compound; symmetry; system; theory; hole effective mass (harmonic mean over directions) [mₑ]
lithium aluminum diselenide (LiAlSe₂); R3m; -; PBE; 0.683
SnGeSe2; Pmn21; +1.6% biaxial strain in the (010) plane, other dimensions held; SCAN; 0.256